DFT results

We ran r2SCAN+rVV10//rev-vdW-DF2 on the reaction N2H4* → NH2NH* + H* on Ru(0001) precovered with 1.3 COD per nm² (1.59 nm² cell, cod: 1,5-cyclooctadiene) (remark: the same calculation in rev-vdW-DF2 missed its lab check on clean surfaces' barriers; any barrier to entering the layer is left out) and found that its TS energy vs. gas-phase reactant is -0.60 eV.